## SrAg2GaS4 (I-42m), (100) surface, 16.8 Å film
MACE-MPA-0 (machine-learned potential) results
surface energy γ: 0.3 J/m²

## AgCu6 (Immm), (010) surface, 5.2 Å film
CHGNet 0.3.0 (machine-learned potential) results
surface energy γ: 1.0 J/m²

## monoclinic BaTiS4 (C2/c), (001) surface plane, 11.1 Å thick film
PBEsol results
surface energy γ: 0.3 J/m²

## monoclinic Ta2W4Mo (Cm), (010) surface plane, 11.2 Å thick film
r2SCAN results
surface energy γ: 3.3 J/m²